DFT results

Q: What does ωB97M-V//ωB97X-D3(BJ) give for the reaction GeHI₃(g) + e⁻ → GeHI₂⁻(g) + I(g) (remark: not checked against measurements)?
A: The 0 K thermochemical threshold energy is -0.84 eV.

Task: estimate the r²SCAN-D4//ωB97X-D3(BJ) result for the gas-phase dissociative electron attachment e⁻ + AlCl2(OtBu) → AlCl2 + OtBu⁻ (remark: not checked against measurements).
Answer: 0 K thermochemical threshold energy 2.95 eV

Task: estimate the r²SCAN-D4//ωB97X-D3(BJ) result for the gas-phase ion-pair formation e⁻ + LaO → La⁺ + O⁻ + e⁻ (remark: not checked against measurements; an atom's spin-orbit lowering may be too small).
Answer: 0 K thermochemical threshold energy 11.81 eV

Q: What does B2GP-PLYP-D3(BJ)//ωB97X-D3(BJ) give for the gas-phase dissociative electron attachment e⁻ + RhCp(SMe2) → Rh(SMe2) + Cp⁻ (remark: not checked against measurements; a ground state's spin is unsure)?
A: The 0 K thermochemical threshold energy is 1.39 eV.

Q: What does CCSD(T)//ωB97X-D3(BJ) give for the gas-phase dissociative ionization e⁻ + InMe2(NMe2) → InMe2⁺ + NMe2 + 2 e⁻ (remark: not checked against measurements)?
A: The 0 K thermochemical threshold energy is 8.65 eV.

Task: estimate the PBE0-D3(BJ)//ωB97X-D3(BJ) result for the gas-phase dissociative ionization e⁻ + Ga(NEt2)3 → Ga(NEt2)2 + NEt2⁺ (rearranged) + 2 e⁻ (remark: not checked against measurements).
Answer: 0 K thermochemical threshold energy 8.15 eV

Q: What does CCSD(T)//ωB97X-D3(BJ) give for the reaction TiCl₂Br₂(g) + e⁻ → TiClBr₂⁺(g) + Cl(g) + 2e⁻ (remark: not checked against measurements; some of this molecule's thresholds have a large triples correction)?
A: The 0 K thermochemical threshold energy is 12.60 eV.

Task: estimate the r²SCAN-D4//ωB97X-D3(BJ) result for the gas-phase ion-pair formation e⁻ + BH(OMe)2 → BH(OMe)⁺ + OCH3⁻ + e⁻ (remark: not checked against measurements).
Answer: 0 K thermochemical threshold energy 10.63 eV

Task: estimate the r²SCAN-D4//ωB97X-D3(BJ) result for the reaction SbF₂(g) + e⁻ → SbF⁺(g) + F(g) + 2e⁻ (remark: not checked against measurements).
Answer: 0 K thermochemical threshold energy 13.27 eV

Q: What does CCSD(T)//ωB97X-D3(BJ) give for the dissociative attachment process e + GeBr₂I → I⁻ + GeBr₂ in the gas phase (remark: not checked against measurements)?
A: The 0 K thermochemical threshold energy is -2.13 eV.

Q: What does r²SCAN-D4//ωB97X-D3(BJ) give for the gas-phase dissociative ionization e⁻ + SiH(NMe2) → SiH + NMe2⁺ + 2 e⁻ (remark: not checked against measurements; a ground state's spin is unsure; the ion is taken intact, though it has a lower isomer)?
A: The 0 K thermochemical threshold energy is 12.47 eV.

Q: What does PBE0-D3(BJ)//ωB97X-D3(BJ) give for the gas-phase ion-pair formation e⁻ + CHF2CN → CHF2⁺ + CN⁻ + e⁻ (parent molecule: difluoroacetonitrile) (remark: not checked against measurements)?
A: The 0 K thermochemical threshold energy is 9.75 eV.

Task: estimate the r²SCAN-D4//ωB97X-D3(BJ) result for the gas-phase dissociative ionization e⁻ + NiI2 → NiI + I⁺ + 2 e⁻ (remark: not checked against measurements; includes a large, rough spin-orbit shift).
Answer: 0 K thermochemical threshold energy 13.39 eV

Q: What does B2GP-PLYP-D3(BJ)//ωB97X-D3(BJ) give for the gas-phase dissociative ionization e⁻ + Sb(OEt) → Sb⁺ + OEt + 2 e⁻ (remark: not checked against measurements; an atom's spin-orbit lowering may be too small; a structure keeps a stray imaginary mode)?
A: The 0 K thermochemical threshold energy is 11.13 eV.

Task: estimate the r²SCAN-D4//ωB97X-D3(BJ) result for the gas-phase ion-pair formation e⁻ + TeCl(OEt) → TeCl⁻ + OEt⁺ (rearranged) + e⁻ (remark: not checked against measurements).
Answer: 0 K thermochemical threshold energy 6.26 eV

Q: What does ωB97M-V//ωB97X-D3(BJ) give for the F⁻ + MnF₂⁺ ion-pair channel of gas-phase MnF₃ under electron impact (remark: not checked against measurements)?
A: The 0 K thermochemical threshold energy is 10.94 eV.